Calculations on AgNbO3 in R-3 with derived from a calculation of effective masses (r2SCAN on PBE0's structure, without spin-orbit coupling) yield a complexity factor of the electrons of 3.3.